formula & space group & case & method & remark & local magnetic moment on the B atom in charge state +1, within its PAW sphere [μ_B] & local magnetic moment on the B atom in charge state 0, within its PAW sphere [μ_B] \\
\hline
α-MoO₃ & #62 & boron-for-molybdenum substitution (BMo) & r2SCAN+rVV10 & the spin is unsure & 0.00 & -0.01 \\